DFT results

Pnnm Pd2B (110) on a R-3m MoB2 (01-12) substrate; r²SCAN+rVV10; W_sep: 4.07 J/m2; shortest interatomic distance across the interface: 2.18 Å; ΔΦ (Pd2B relative to MoB2): 0.07 eV